Crystal & System & Functional & Remark & E_seg relative to the same defect in bulk Al₃Sc (negative = bound) [eV] \\
\hline
diffusion of the interstitial B along the Σ5 (310)[001] symmetric tilt grain boundary in L12 Al3Sc & - & RPBE & not checked against measurements & -0.92 \\
diffusion of the pair of substitutional S and a vacancy on Al sites along the coincidence interface of Al3Sc(111) with N-terminated TiN(111) & matched at 1:4 surface cells, rotated by 0°, TiN strained by -3.4% and -3.4% & RPBE & the same calculation in r2SCAN missed its lab check; an idealized interface & -0.73 \\